## bare Cu(111), reaction SiMe3* → SiMe2* + Me* (further dissociation; following SiMe3(NMe2) → SiMe3* + NMe2*; the grafted Si is bonded to three Cu of the surface), 0.88 nm² cell
r²SCAN+rVV10 results
zero-point correction to the activation barrier: -0.06 eV
zero-point correction to the reaction energy: -0.08 eV

## hydroxylated α-Al2O3(0001) with 15.3 bridging OH/nm², reaction O-H* + (O)2AlCl* → (O)3Al* + HCl (later ligand exchange; following O-H* + AlCl3 → O-AlCl2* + HCl and then O-H* + O-AlCl2* → (O)2AlCl* + HCl; the grafted Al is bonded to two O and one OH of the surface), 1.37 nm² cell
r²SCAN+rVV10 results
remark: the saddle covers only part of the step
zero-point correction to the activation barrier: -0.08 eV

## H-covered Ge(001)-2×1, strained by −3.0% in its plane, reaction H* + H* → H2(g) (recombinative desorption) at the two atoms of one dimer (Ge-H and Ge-H), 2.41 nm² cell
r²SCAN+rVV10 results
zero-point correction to the activation barrier: -0.12 eV
zero-point correction to the reaction energy (to the separated products): -0.13 eV

## clean GaN(0001) with N adatoms, strained by +1.5% in its plane, reaction 2 N (adatoms) → N2(g) (desorption of a group V dimer) at two adatoms in neighbouring hollows (bare N and bare N), not counting the cost of moving one adatom there from the 2×2 pattern, 1.08 nm² cell
r²SCAN+rVV10 results
remark: its electronic state is in doubt
zero-point correction to the activation barrier: -0.07 eV

## adsorbate-free AlAs(110), reaction AsH2C(CH3)3(g) → AsHC(CH3)3* + H* (dissociative adsorption; AsHC(CH3)3 goes to the Al atom and H to the As atom) at two bonded surface atoms (bare Al and bare As), 1.36 nm² cell
r²SCAN+rVV10 results
zero-point correction to the activation barrier (from the adsorbed state): -0.11 eV
zero-point correction to the transition-state energy (relative to the separated reactants): -0.08 eV
zero-point correction to the adsorption energy before reaction: 0.02 eV
zero-point correction to the reaction energy (from the separated reactants to the product): 0.00 eV

## hydroxylated monoclinic HfO2(-111) with 2.3 terminal and 2.3 bridging OH/nm², reaction O-H* + Hf(NMe2)4 → O-Hf(NMe2)3* + HNMe2 (first ligand exchange), 1.31 nm² cell
r²SCAN+rVV10 results
zero-point correction to the activation barrier (from the adsorbed state): -0.09 eV
zero-point correction to the transition-state energy (relative to the separated reactants): -0.05 eV
zero-point correction to the adsorption energy before reaction: 0.04 eV
zero-point correction to the reaction energy (from the separated reactants to the separated products): 0.02 eV

## InF3(01-12), ligand transfer F* + AlCl(CH3)2 → CH3* + AlFCl(CH3), which hands CH3 to a top In atom (originally bonded to 6 F), 1.17 nm² cell
r²SCAN+rVV10 results
zero-point correction to the activation barrier (from the adsorbed state): 0.01 eV
zero-point correction to the transition-state energy (relative to the separated reactants): 0.03 eV
zero-point correction to the adsorption energy before reaction: 0.02 eV
zero-point correction to the reaction energy (from the separated reactants to the separated products): 0.02 eV

## β-Si3N4(0001) with 6.0 NH2 and 6.0 NH per nm², etch step (*N)2(*NH)Si(CH3) + HF(g) + H2O(g) → (*N)2(*NH)SiF + CH4(g) + H2O(g) (HF replacing CH3, with H2O as the proton's relay), 1.50 nm² cell
r²SCAN+rVV10 results
zero-point correction to the activation barrier (from the adsorbed state): -0.18 eV
zero-point correction to the transition-state energy (relative to the separated reactants): 0.02 eV
zero-point correction to the co-adsorption energy of both molecules before reaction: 0.19 eV
zero-point correction to the reaction energy (from the separated reactants to the separated products): 0.04 eV

## otherwise chlorine-terminated Si(001)-2×1 surface, reaction SiH3CH3(g) → SiH3* + CH3* (dissociative adsorption) at the two atoms of one dimer (bare Si and bare Si), 2.36 nm² cell
r²SCAN+rVV10 results
zero-point correction to the activation barrier (from the adsorbed state): -0.02 eV
zero-point correction to the transition-state energy (relative to the separated reactants): 0.00 eV
zero-point correction to the adsorption energy before reaction: 0.02 eV
zero-point correction to the reaction energy (from the separated reactants to the product): 0.04 eV

## NiAl(110) bearing 4.3 Cl per nm² on the terrace, etch step *NiCl + *Cl → NiCl2(g) (the Ni is an adatom, and takes Cl from the terrace), 0.92 nm² cell
r²SCAN+rVV10 results
zero-point correction to the activation barrier (from the start of the path): 0.00 eV

## otherwise adsorbate-free Si0.5Ge0.5(001) 2×1 surface, epitaxially strained to Si (−2.0%), reaction BH* → B* + H* (decomposition of an adsorbed fragment; the group's H moves to a surface Ge atom that is bonded to its site) bridging neighbouring atoms of two dimers in one row (Si and Si), 2.36 nm² cell
r²SCAN+rVV10 results
remark: one random arrangement of the alloy; the reference surface relaxed to a lower form; the surface rearranged as it relaxed
zero-point correction to the activation barrier: -0.12 eV
zero-point correction to the reaction energy: -0.04 eV

## otherwise clean Si(001)-2×1, with one P atom in the nearest like top site that isn't bonded to the site, reaction SiH2* → SiH* + H* (decomposition of an adsorbed fragment; the group's H moves to a surface Si atom that is bonded to its site) bridging neighbouring atoms of two dimers in one row (Si and Si), 2.36 nm² cell
r²SCAN+rVV10 results
zero-point correction to the activation barrier: -0.10 eV

## otherwise clean Si(001)-2×1, reaction H* + H* → H2(g) (recombinative desorption) at neighbouring atoms of two dimers in one row (Si-H and C-H), 2.36 nm² cell
r²SCAN+rVV10 results
zero-point correction to the activation barrier: -0.20 eV

## bare (10-10) surface of AlN, etch step CHF3(g) → CF2 (near the surface, with no covalent bond to it) + F (on 1 Al) + H (on 1 N) (CHF3 breaking its C-F bond), 0.93 nm² cell
r²SCAN+rVV10 results
zero-point correction to the activation barrier (from the adsorbed state): -0.16 eV
zero-point correction to the transition-state energy (relative to the separated reactants): -0.14 eV
zero-point correction to the adsorption energy before reaction: 0.02 eV
zero-point correction to the reaction energy (from the separated reactants to the product): -0.08 eV

## hydroxylated α-quartz SiO2(0001) (9.7 geminal silanols/nm²), etch step (*O)2SiF2 + COF2(g) → (*O)SiF3 + *OCOF (COF2 breaking the Si-O back bond), 1.44 nm² cell
r²SCAN+rVV10 results
zero-point correction to the activation barrier (from the adsorbed state): 0.01 eV
zero-point correction to the transition-state energy (relative to the separated reactants): 0.04 eV
zero-point correction to the adsorption energy before reaction: 0.03 eV
zero-point correction to the reaction energy (from the separated reactants to the product): 0.06 eV

## Ir(111) with 1.0 F per nm² on its terrace, etch step *IrF + *F → IrF2(g) (the Ir is an adatom, and takes F from the terrace), 1.02 nm² cell
r²SCAN+rVV10 results
remark: a structure isn't fully relaxed
zero-point correction to the activation barrier: -0.01 eV

## H-passivated Si0.75Ge0.25(001)-2×1, except at the reaction site, pseudomorphic to Si with −1.0% in-plane strain, reaction Si2H6(g) → SiH3* + SiH3* (dissociative adsorption) at the two atoms of one dimer (bare Si and bare Si), 2.36 nm² cell
r²SCAN+rVV10 results
remark: one random arrangement of the alloy
zero-point correction to the activation barrier (from the adsorbed state): -0.07 eV
zero-point correction to the transition-state energy (relative to the separated reactants): -0.04 eV
zero-point correction to the adsorption energy before reaction: 0.03 eV
zero-point correction to the reaction energy (from the separated reactants to the product): 0.04 eV

## Ru(0001) with its terrace covered by 4.0 F per nm², etch step *RuO2 + *F → RuO2F(g) (the Ru is an adatom, and takes F from the terrace), 1.01 nm² cell
r²SCAN+rVV10 results
remark: a structure isn't fully relaxed; the saddle covers only part of the step
zero-point correction to the activation barrier (from the start of the path): -0.01 eV

## sixfold-coordinated site on the α-AlF3 (01-12) surface, ligand transfer F* + AlCl(CH3)2 → CH3* + AlFCl(CH3), which hands CH3 to a top Al atom (originally bonded to 6 F), 1.92 nm² cell
r²SCAN+rVV10 results
remark: the saddle may be that of another motion
zero-point correction to the activation barrier (from the adsorbed state): -0.01 eV
zero-point correction to the transition-state energy (relative to the separated reactants): 0.05 eV

## bare Pt(111) surface, etch step HF(g) → F (on 1 Pt) + H (on 1 Pt) (HF breaking its H-F bond), 1.07 nm² cell
r²SCAN+rVV10 results
remark: its electronic state is in doubt
zero-point correction to the activation barrier (from the adsorbed state): -0.10 eV
zero-point correction to the transition-state energy (relative to the separated reactants): -0.08 eV
zero-point correction to the adsorption energy before reaction: 0.02 eV
zero-point correction to the reaction energy (from the separated reactants to the product): -0.02 eV

## clean rutile TiO2(110) surface, etch step CH2F2(g) → CH2F (on 1 O and 1 Ti) + F (on 1 Ti) (CH2F2 breaking its C-F bond), 1.15 nm² cell
r²SCAN+rVV10 results
remark: sensitive to the slab's thickness
zero-point correction to the activation barrier (from the adsorbed state): -0.06 eV
zero-point correction to the transition-state energy (relative to the separated reactants): -0.01 eV
zero-point correction to the adsorption energy before reaction: 0.05 eV
zero-point correction to the reaction energy (from the separated reactants to the product): 0.03 eV

## fluorinated β-Ga2O3 (010) surface with an F coverage of 11.6 nm⁻², ligand transfer F* + SiCl4 → Cl* + SiFCl3, which hands Cl to a top Ga atom (originally bonded to 3 F and 2 O), 1.37 nm² cell
r²SCAN+rVV10 results
remark: the surface is metastable, as it has a lower form
zero-point correction to the activation barrier (from the adsorbed state): -0.01 eV
zero-point correction to the transition-state energy (relative to the separated reactants): 0.02 eV
zero-point correction to the adsorption energy before reaction: 0.03 eV

## adsorbate-free GaSb(110), reaction Zn (adatom) + Ga (top layer) → Zn (top layer) + Ga (adatom) (an adatom's exchange into the top layer), 1.58 nm² cell
r²SCAN+rVV10 results
zero-point correction to the activation barrier: -0.01 eV
zero-point correction to the reaction energy: -0.01 eV

## H-covered Ge(001)-2×1, reaction H* + H* → H2(g) (recombinative desorption) at the two atoms of one dimer (Ge-H and Sn-H), 2.56 nm² cell
r²SCAN+rVV10 results
remark: the surface rearranged as it relaxed
zero-point correction to the activation barrier: -0.08 eV
zero-point correction to the reaction energy (to the separated products): -0.11 eV